DFT results

reactant complex of the gas-phase oxidative addition Rh(hfac)(CO) + CH3CH2I → Rh(C2H5)(hfac)I(CO), singlet; hfac: hexafluoroacetylacetonate
functional: ωB97M-V//ωB97X-D3(BJ)
remark: not checked against measurements
enthalpy at 298 K relative to the separated reactants: -127.8 kJ/mol